First-principles data

* GaZr2 in I4/mcm, Si_{Ga}, sublattice concentration 1/8: DFT (PBEsol) lattice constant a 6.605 Å, unit cell dimension c 5.396 Å, ⟨d⟩ from the doped site to its 10 NNs 2.789 Å, ΔV/V (per-atom volumes) -0.579 %
* Au5Sn in R32, In_{Sn}, sublattice concentration 1/4: r2SCAN meta-GGA lattice constant a 5.089 Å, unit cell dimension c 14.73 Å, ⟨d⟩ from the doped site to its 12 NNs 2.952 Å, ΔV/V (per-atom volumes) -0.316 %
* AgAlMn2 in P4/mmm, Cu_{Mn}, 25% Cu substitution: DFT-LDA (remark: not the ground state) lattice constant a 2.727 Å, unit cell dimension c 7.125 Å, ⟨d⟩ from the doped site to its 12 NNs 2.662 Å, ΔV/V (per-atom volumes) 0.243 %
* AsGaInSb in P3m1, +0.5% biaxial strain in the (0001) plane, indexed on the ordered cell: DFT (PBE) lattice constant a 4.393 Å, unit cell dimension c 7.247 Å